First-principles data

[rev-vdW-DF2] SiH2I2 adsorbed on Si-terminated PtSi(011) (axes b < a < c) precovered with 17.7 Pt per nm², 1.58 nm² cell (remark: an adsorbed state may be short-lived; it may split as it lands): d_min(I–Pt), adsorbate I to surface Pt = 2.76 Å, d_min(H–Pt), adsorbate H to surface Pt = 1.94 Å, largest I-Si bond length inside the adsorbate = 2.55 Å, largest Si-H bond length inside the adsorbate = 1.54 Å
[binary-encounter-Bethe (BEB) theory on Hartree-Fock orbitals with an ωB97M-V threshold] gaseous Hf(OEt)4, name: tetraethoxohafnium (remark: not checked against measurements): Maxwell-averaged electron ionisation rate coefficient ⟨σv⟩ at Te = 2 eV = 5.7e-16 m³/s